crystal & system & functional & remark & weight of the assigned motion in the band [%] \\
\hline
α-cristobalite SiO$_{2}$(101) with a single-silanol density of 4.9 nm⁻² & band of the skeletal bend at W bonded to five F and O (mixed with the torsion of OH bonded to Si; one mode per cell) at the reacting site after the step O-SiMe3* + WF6 → O-WF5* + SiMe3F (earlier: SiMe3(NMe2) binds at O-H and loses NMe2 as HNMe2), in-plane cell area of 1.6 nm² & r²SCAN+rVV10 & the product may have lower forms; less sure, as it couples to atoms that were held & 74 \\